Simulation summary

YRhP [I41md]
functional: DFT (PBEsol)
electronic density of states near the Fermi level (within about 0.4 eV): 0.530 states/eV per atom

Sc$_5$Ga$_3$ [C2/m, No. 12], substitutional Y impurity at the Sc site ($\mathrm{Y_{Sc}}$) (site 3 of 4), 1-in-20 replacement
functional: PET-OMat-S (machine-learned potential)
substitution energy: 0.04 eV

Rh$_3$Cu$_3$S$_8$ [R$\bar{3}$m, No. 166]
functional: hybrid DFT (HSE06)
electronic density of states near the Fermi level (within about 0.4 eV): 0.446 states/eV per atom
Hill-averaged shear modulus G$_H$: 25.81 GPa
Young's modulus (Voigt–Reuss–Hill average): 71.57 GPa
C$_{11}$: 142.6 GPa
C$_{12}$: 95.65 GPa
C$_{13}$: 80.86 GPa

HfTi$_4$MoN$_6$(1 0 0) slab [C2/m, No. 12], thickness t = 9.1 Å
functional: DFT (r2SCAN)
electron work function: 3.42 eV